Calculated properties

DFT-r2SCAN predicts that CaTi(SO4)3 (R3c) has an electron occupation of the 3d subshell per titanium atom of 1.9, a centroid of the occupied Ti 3d PDOS (E_VBM = 0) of -4.04 eV, an electron occupation of the 3p subshell per sulfur atom of 1.2, a centroid of the occupied S 3p PDOS (E_VBM = 0) of -6.10 eV, an electron occupation of the 2p subshell per oxygen atom of 4.9 and a centroid of the occupied O 2p PDOS (E_VBM = 0) of -2.88 eV.
DFT-r2SCAN gives δ-Tm2S3 (P21/m) an electron occupation of the 5d subshell per thulium atom of 1.8, an electron occupation of the 3p subshell per sulfur atom of 4.7 and a centroid of the occupied S 3p PDOS (E_VBM = 0) of -2.27 eV.
DFT-r2SCAN predicts that ScPdP (Pnma) has an electron occupation of the 3d subshell per scandium atom of 1.9, an occupied Sc 3d band center relative to the Fermi level of -2.96 eV, an electron occupation of the 4d subshell per palladium atom of 9.3, an occupied Pd 4d band center relative to the Fermi level of -4.02 eV, an electron occupation of the 3p subshell per phosphorus atom of 4.0 and an occupied P 3p band center relative to the Fermi level of -4.34 eV.
DFT-r2SCAN predicts that RbLuF4 (Cmcm) has an electron occupation of the 2p subshell per fluorine atom of 5.6 and a centroid of the occupied F 2p PDOS (E_VBM = 0) of -2.07 eV.
DFT-r2SCAN predicts that PdAu₂Bi₂ (C2/m) has an electron occupation of the 4d subshell per palladium atom of 9.4, an occupied Pd 4d band center relative to the Fermi level of -2.94 eV, an electron occupation of the 5d subshell per gold atom of 9.7, an occupied Au 5d band center relative to the Fermi level of -4.52 eV, an electron occupation of the 6s subshell per bismuth atom of 1.9 and an occupied Bi 6s band center relative to the Fermi level of -10.98 eV.
DFT-r2SCAN gives CaBiF₅ (P2₁/c) an electron occupation of the 6s subshell per bismuth atom of 1.8, a centroid of the occupied Bi 6s PDOS (E_VBM = 0) of -6.87 eV, an electron occupation of the 6p subshell per bismuth atom of 1.0, a centroid of the occupied Bi 6p PDOS (E_VBM = 0) of -3.56 eV, an electron occupation of the 2p subshell per fluorine atom of 5.7 and a centroid of the occupied F 2p PDOS (E_VBM = 0) of -2.23 eV.
DFT-r2SCAN predicts that HfZrRh (I4mm) has an electron occupation of the 5d subshell per hafnium atom of 2.9, an occupied Hf 5d band center relative to the Fermi level of -2.01 eV, an electron occupation of the 4d subshell per zirconium atom of 3.0, an occupied Zr 4d band center relative to the Fermi level of -1.83 eV, an electron occupation of the 4d subshell per rhodium atom of 8.3 and an occupied Rh 4d band center relative to the Fermi level of -3.10 eV.
r²SCAN+rVV10 gives BaSn₃S₄ (Cmcm) an electron occupation of the 5p subshell per barium atom of 6.0, a centroid of the occupied Ba 5p PDOS (E_VBM = 0) of -13.19 eV, an electron occupation of the 5s subshell per tin atom of 1.8, a centroid of the occupied Sn 5s PDOS (E_VBM = 0) of -6.02 eV, an electron occupation of the 5p subshell per tin atom of 1.8 and an electron occupation of the 3p subshell per sulfur atom of 4.8.
DFT-r2SCAN predicts that Pt₁₂AlSn₃ (P4/mmm) has an electron occupation of the 5d subshell per platinum atom of 9.0, an occupied Pt 5d band center relative to the Fermi level of -3.51 eV, an electron occupation of the 3p subshell per aluminum atom of 2.0, an occupied Al 3p band center relative to the Fermi level of -5.14 eV, an electron occupation of the 5s subshell per tin atom of 1.4 and an occupied Sn 5s band center relative to the Fermi level of -8.17 eV.
r²SCAN+rVV10 predicts that CsTlSiTeSe2 (C2/m) has an electron occupation of the 5p subshell per cesium atom of 6.0, a centroid of the occupied Cs 5p PDOS (E_VBM = 0) of -8.08 eV, an electron occupation of the 6s subshell per thallium atom of 1.9, a centroid of the occupied Tl 6s PDOS (E_VBM = 0) of -4.33 eV, an electron occupation of the 6p subshell per thallium atom of 1.0 and an electron occupation of the 3p subshell per silicon atom of 2.4.
DFT-r2SCAN gives Zr₂BC (Cmcm) an electron occupation of the 4d subshell per zirconium atom of 2.8, an electron occupation of the 2p subshell per boron atom of 2.5, an occupied B 2p band center relative to the Fermi level of -3.08 eV, an electron occupation of the 2p subshell per carbon atom of 3.3 and an occupied C 2p band center relative to the Fermi level of -2.73 eV.
DFT-r2SCAN predicts that Ba₂CuIn₇ (P-4m2) has an electron occupation of the 5p subshell per barium atom of 6.0, an occupied Ba 5p band center relative to the Fermi level of -14.00 eV, an electron occupation of the 3d subshell per copper atom of 9.8, an occupied Cu 3d band center relative to the Fermi level of -2.49 eV, an electron occupation of the 5s subshell per indium atom of 1.1 and an occupied In 5s band center relative to the Fermi level of -5.72 eV.